| Compound | Space group | Case | Theory | Result |
|---|---|---|---|---|
| orthorhombic SrSi2O5 | Cmce | - | r²SCAN | centre of the most intense infrared absorption band 633 cm⁻¹; intensity of the strongest IR band 902 km/mol; infrared intensity sum 6440 km/mol; largest ω_LO among the polar modes 1123 cm⁻¹ |
| Li2ZnSnS4 | Pc | - | r²SCAN | maximum longitudinal piezoelectric stress coefficient 0.28 C/m2; largest longitudinal piezoelectric charge coefficient 5.3 pC/N; largest shear piezoelectric strain coefficient 9.0 pC/N; absolute value of the hydrostatic piezoelectric charge coefficient 0.7 pC/N; maximum longitudinal piezoelectric voltage coefficient 75.6 mV m/N; max. thickness-mode k² 1.5 % |
| monoclinic ordered ZrTe0.5S1.5 | C2/m | - | r2SCAN+rVV10 | single-axis rms displacement u_rms (Zr, 0 K) 0.041 Å; single-axis rms displacement u_rms (Te, 0 K) 0.038 Å; single-axis rms displacement u_rms (S, 0 K) 0.051 Å |
| monoclinic RbBiO2 | C2/c | at T = 300 K | r²SCAN | median free path of the heat carriers 27 nm; median phonon group velocity (heat-carrying modes) 1.7 km s⁻¹; τ_median of heat-conducting phonons 16 ps |